Q: What does r2SCAN+rVV10, against HSE06's band edges give for a H_i center in HgGaGeI in Pmma, orthorhombic?
A: The ΔE_form(H_i, q = +1) at the VBM is 0.85 eV.